First-principles data

HSE06 on r²SCAN geometries predicts that the APB on (110) in SiC (F-43m, No. 216) (after lateral rigid-body translation from the ideal structure, 2% in-plane biaxial tensile strain, fault spacing 29 Å) (remark: not checked against measurements) has a calculated band gap of the unfaulted crystal of 2.073 eV.

HSE06 on r²SCAN geometries predicts that the coherent twin boundary on (111) in GaAs (F-43m) (a rotation twin, under 3% compressive strain along the plane's normal, counting the work against that constant stress, repeated every 35 Å) (remark: not checked against measurements) has a calculated band gap of the unfaulted crystal of 1.356 eV.